Calculated properties

We ran r²SCAN on amorphous iron-hafnium-chromium (76 at.% Fe, 16 at.% Hf and 8 at.% Cr) (remark: a learned potential made the glass; this method failed its lab check) and found that its phonon thermal conductivity at room temperature is 0.61 W/(m·K). When amorphous iron-yttrium-silicon-boron (60 at.% Fe, 19 at.% Y, 7 at.% Si and 14 at.% B) is calculated with r²SCAN (remark: a learned potential made the glass; this method failed its lab check), the phonon thermal conductivity at room temperature is 0.61 W/(m·K). When amorphous Co75B25 is calculated with r²SCAN (remark: a learned potential made the glass; this method failed its lab check), the phonon thermal conductivity at room temperature is 0.94 W/(m·K). When amorphous cobalt-iron-silicon-boron (42 at.% Co, 23 at.% Fe, 14 at.% Si and 21 at.% B) is calculated with r²SCAN (remark: a learned potential made the glass; this method failed its lab check), the phonon thermal conductivity at room temperature is 0.86 W/(m·K). We ran r²SCAN on amorphous tantalum-cobalt-tungsten (76 at.% Ta, 13 at.% Co and 11 at.% W) (remark: a learned potential made the glass; this method failed its lab check) and found that its phonon thermal conductivity at room temperature is 0.55 W/(m·K). When amorphous cobalt-yttrium-boron (59 at.% Co, 25 at.% Y and 16 at.% B) is calculated with r²SCAN (remark: a learned potential made the glass; this method failed its lab check), the phonon thermal conductivity at room temperature is 0.60 W/(m·K). We ran r²SCAN on amorphous Co74Fe15Hf11 (remark: a learned potential made the glass; this method failed its lab check) and found that its phonon thermal conductivity at room temperature is 0.74 W/(m·K). We ran r²SCAN on amorphous iron-boron-carbon (71 at.% Fe, 23 at.% B and 6 at.% C) (remark: a learned potential made the glass; this method failed its lab check) and found that its phonon thermal conductivity at room temperature is 0.90 W/(m·K). When non-crystalline iron-boron-phosphorus (56 at.% Fe, 20 at.% B and 24 at.% P) is calculated with r²SCAN (remark: a learned potential made the glass; this method failed its lab check), the phonon thermal conductivity at room temperature is 0.76 W/(m·K). We ran r²SCAN on amorphous iron-boron-carbon (65 at.% Fe, 28 at.% B and 7 at.% C) (remark: a learned potential made the glass; this method failed its lab check) and found that its phonon thermal conductivity at room temperature is 0.79 W/(m·K). When amorphous Fe65B22P13 is calculated with r²SCAN (remark: a learned potential made the glass; this method failed its lab check), the phonon thermal conductivity at room temperature is 0.81 W/(m·K). We ran r²SCAN on amorphous iron-boron-phosphorus (61 at.% Fe, 21 at.% B and 18 at.% P) (remark: a learned potential made the glass; this method failed its lab check) and found that its phonon thermal conductivity at room temperature is 0.77 W/(m·K).